Simulation summary

## TcSi (P2_13, #198), substitutional Zn on the Si site, 1 of 16 replaced
DFT-PBEsol results
N(E) within ~0.4 eV of EF: 0.692 states/eV per atom

## PdAu2In(1 0 0) (I-4m2, #119), t_film = 10.3 Å
optB86b-vdW results
remark: doubtful: it includes the strain energy of another functional's geometry
surface energy per unit area: 1.24 J/m²